First-principles data

[SevenNet-l3i5 (machine-learned potential)] Y₆InTe₅ (C2/m), neutral tellurium vacancy (site 1 of 3), 36-atom cell, from the pure elements: formation energy = 3.49 eV
[r²SCAN+D3(BJ)-ATM] Ga8P2As3Sb3 (Pm), Sn substituting for Ga (site 1 of 8), 1 in 16: substitutional energy = 1.28 eV
[hybrid DFT (HSE06)] scandium oxybromide (ScOBr), neutral oxygen vacancy in a sheet, 24-atom cell, from the pure elements (remark: doubtful: it includes the strain energy of another functional's geometry): formation energy = 6.69 eV
[hybrid DFT (HSE06)] ZnO2 (Pa-3), (110) surface, 5.2 Å film: VBM depth below vacuum = 6.14 eV
[DFT (r2SCAN)] MgHfPt₂Sb₂ (I4̄2d), (110) face, 4.5 Å film: electron affinity χ = 3.90 eV
[HSEsol] InGaTe2 (P3m1), sheet, 1 layer (remark: doubtful: this k-mesh is coarse for a metal): electron affinity χ = 3.80 eV
[r²SCAN+SOC] V₃Mo₈ (C2/m), (100) face, 14.1 Å film: density of states within about 0.2 eV of the Fermi energy = 0.721 states/eV per atom
[LDA+U] InGaSeTe (P6₃mc), zinc incorporated on the indium sublattice, 1 in 8: calculated E_LUMO − E_HOMO = 0.000 eV
[DFT-PBEsol] Ti₅NbCo₆ (Immm): Debye temperature from elastic constants = 393.0 K
[hybrid DFT (HSE06)] Sc₂In₃GaN₆ (P3m1), neutral gallium antisite on the scandium site (site 1 of 2), 36-atom cell: calculated widest DOS gap near the Fermi level EF = 2.381 eV, calculated E_LUMO − E_HOMO = 2.381 eV
[DFT (r2SCAN)] Ti₃MoNi₂ (P4/mmm), neutral titanium vacancy (next to 8 Ni and 6 Ti), 24-atom cell: mean radial shift ⟨Δr⟩ of the defect's first neighbours (negative if inward) = 0.039 Å, greatest distance moved by any host atom = 0.244 Å
[hybrid DFT (HSE06)] Ni₂GaO₄ (I4₁/amd), germanium incorporated on the gallium sublattice, 1 in 4: density of states within about 0.4 eV of the Fermi energy = 0.181 states/eV per atom, spin polarisation near the Fermi level = 100 %, total spin moment per cell = 13 μ_B, highest spin moment of any atom = 1.550 μ_B
[optB88-vdW] ZrNbCAs (P-3m1), neutral As vacancy, 32-atom cell: density of states within about 0.4 eV of the Fermi energy = 0.324 states/eV per atom
[DFT (r2SCAN)] SrPtGa (P6̄m2): formation energy from the elements = -0.90 eV per atom
[hybrid DFT (HSE06)] YMn2GeSi (I4mm): density of states within about 0.2 eV of the Fermi energy = 0.307 states/eV per atom, spin polarisation near the Fermi level = -7.43 %, highest spin moment of any atom = 3.538 μ_B
[DFT (r2SCAN)] MnPtCuAl, (110)-oriented slab, about 11 Å thick, with Ga for the outermost Al: density of states within about 0.2 eV of the Fermi energy = 0.399 states/eV per atom, spin polarisation near the Fermi level = -17.73 %, highest spin moment of any atom = 4.273 μ_B
[r²SCAN+SOC] Ta₂NbMo₈ (C2/m), (100) face, 7.8 Å film: work function Φ = 4.10 eV
[r²SCAN+D3(BJ)] Y₃Sc₄N₇ (R3̄m), titanium incorporated on the yttrium sublattice (site 1 of 2), 1 in 9: substitutional energy = 0.15 eV
[HISS] Ni₅Ge (C2/m): net spin moment = 0.52 μB per atom
[DFT (r2SCAN)] Sc4SbS3 (P63/mmc), Mn substituting for Sb, 1 in 6: unit cell dimension a = 3.717 Å, lattice parameter c = 25.75 Å, average distance from the dopant site to its 6 nearest neighbors = 2.975 Å, volume change per atom = -0.592 %
[DFT (r2SCAN)] full-Heusler NbNi₂Sn, (110) face, 13.0 Å film: calculated Eg = 0.00 eV [lab value: bulk NbNi2Sn (Heusler, Fm-3m): band gap = 0 eV (a metal, no gap)]
[HSE12] beta-Ga2O3 (C2/m): calculated widest DOS gap near the Fermi level EF = 4.801 eV, calculated E_LUMO − E_HOMO = 4.801 eV [lab value: band gap = 4.9 eV (bulk)]
[DFT-PBEsol] BaPt₄Pd₈ (C2/m), neutral palladium vacancy (10-fold site), 26-atom cell, from the pure elements: formation energy = 1.18 eV
[DFT (LDA)] W₂SnS₄Se₂, 2D sheet (remark: doubtful): VBM depth below vacuum = 5.78 eV
[DFT (LDA)] In2SiS2Se (P-1) (remark: doubtful): effective mass of electrons = 0.40 m_e
[DFT (r2SCAN)] CaNiAsN (P4/nmm), (100) face, 3.7 Å film: electron affinity χ = 3.18 eV
[HISS] MoIr3 (P63/mmc), Pt substituting for Ir, 1 in 18: density of states within about 0.4 eV of the Fermi energy = 0.463 states/eV per atom
[MS0] FeCoPt (I4mm), (100) surface, 5.3 Å film: net spin moment = 1.82 μB per atom
[hybrid DFT (HSE06)] In₃NPSb (Cm), neutral phosphorus antisite on the nitrogen site (site 2 of 2), 36-atom cell: density of states within about 0.4 eV of the Fermi energy = 0.087 states/eV per atom
[DFT (r2SCAN)] HfCoSi (Pnma), aluminum incorporated on the cobalt sublattice, 1 in 8: unit cell dimension a = 6.388 Å, b = 3.799 Å, lattice parameter c = 7.142 Å, average distance from the dopant site to its 4 nearest neighbors = 2.483 Å, volume change per atom = 1.597 %
[optB86b-vdW] InGa₃Al₂As₆ (P1), mercury incorporated on the indium sublattice, 1 in 4 (remark: doubtful: it includes the strain energy of another functional's geometry): substitutional energy = 1.21 eV
[CAM-B3LYP] Rb2ZrBr6 (I4/m), K substituting for Rb, 1 in 8: calculated widest DOS gap near the Fermi level EF = 6.897 eV, calculated E_LUMO − E_HOMO = 6.897 eV